First-principles data

r²SCAN + spin-orbit coupling gives p-type transport in AsO2 (Pnma, no. 62) a Seebeck coefficient S at T = 600 K and doping concentration 1e+18 cm⁻³ of 794 uV/K, a Seebeck coefficient S at T = 600 K and doping concentration 1e+19 cm⁻³ of 595 uV/K, a Seebeck coefficient S at T = 600 K and doping concentration 1e+20 cm⁻³ of 397 uV/K and a Seebeck coefficient S at T = 600 K and doping concentration 1e+21 cm⁻³ of 199 uV/K. HSE06 + spin-orbit coupling gives electrons in La4YN5 (I4) a Seebeck coefficient S at T = 600 K and doping concentration 1e+18 cm⁻³ of -459 uV/K, a Seebeck coefficient S at T = 600 K and doping concentration 1e+19 cm⁻³ of -265 uV/K and a Seebeck coefficient S at T = 600 K and doping concentration 1e+20 cm⁻³ of -101 uV/K. r²SCAN + spin-orbit coupling predicts that holes in CaB6 (Pm-3m) (remark: The undoped crystal's own electrons and holes change the coefficient by 10 μV/K or more up to 10²⁰ per cm³ at 300 K, up to 10²⁰ at 600 K and up to 10²⁰ at 900 K, and the second set's often at heavier doping and lower temperature too. Those values hang on the overlap, and on giving electrons and holes the same relaxation time. r2SCAN can close a real gap. HSE06 gives these bands a gap of 0.37 eV) has a Seebeck coefficient S at T = 600 K and doping concentration 1e+18 cm⁻³ of 19 uV/K, a Seebeck coefficient S at T = 600 K and doping concentration 1e+19 cm⁻³ of 29 uV/K, a Seebeck coefficient S at T = 600 K and doping concentration 1e+20 cm⁻³ of 96 uV/K and a Seebeck coefficient S at T = 600 K and doping concentration 1e+21 cm⁻³ of 68 uV/K. r²SCAN + spin-orbit coupling predicts that p-type transport in BaPdAs2 (Cmcm, no. 63) (remark: The undoped crystal's own electrons and holes change the coefficient by 10 μV/K or more up to 10²¹ per cm³ at 300 K, up to 10²¹ at 600 K and up to 10²¹ at 900 K, and the second set's often at heavier doping and lower temperature too. Those values, of which some even have their sign reversed, hang on the overlap, and on giving electrons and holes the same relaxation time. r2SCAN can close a real gap. HSE06 gives these bands no gap) has a Seebeck coefficient S at T = 600 K and doping concentration 1e+18 cm⁻³ of 1 uV/K, a Seebeck coefficient S at T = 600 K and doping concentration 1e+19 cm⁻³ of 1 uV/K, a Seebeck coefficient S at T = 600 K and doping concentration 1e+20 cm⁻³ of 1 uV/K and a Seebeck coefficient S at T = 600 K and doping concentration 1e+21 cm⁻³ of 0 uV/K.